Simulation summary

* Si(100)-(2×1), with one H on each dimer atom, band of the antisymmetric C-H stretch of CH3 bonded to Al (4 modes per cell) at the reacting site after the step Si-H* + AlMe3 → Si-AlMe2* + CH4, 1.2 nm² cell: GGA-PBEsol (remark: not checked against measurements; the product may have lower forms) per-cell infrared absorption intensity for light polarized normal to the surface 6.7 km/mol
* amorphous SiO$_2$ with 4.1 OH/nm², band of the antisymmetric C-H stretch of CH3 bonded to N (the 3rd highest in wavenumber of 3 such; 2 modes per cell) at the reacting site after the step O-H* + O-Hf(C5H5)(NMe2)2* → (O)2Hf(C5H5)(NMe2)* + HNMe2 (earlier: HfCp(NMe2)3 binds at O-H and loses NMe2 as HNMe2), cell area 1.5 nm²: rev-vdW-DF2 (remark: not checked against measurements; one small patch, and a learned potential made the glass; the product may have lower forms) per-cell infrared absorption intensity for light polarized normal to the surface 6.5 km/mol
* β-Si$_3$N$_4$(0001) (NH$_2$: 6.0 nm⁻², NH: 6.0 nm⁻²), band of the Si-N stretch of NH2 bonded to Si (mixed with the motion of the slab's own bonds; 2 modes per cell) at the reacting site after the step N-H* + MoCl5 → N-MoCl4* + HCl, cell area 1.5 nm²: rev-vdW-DF2 (remark: not checked against measurements; the product may have lower forms) per-cell infrared absorption intensity for light polarized normal to the surface 16 km/mol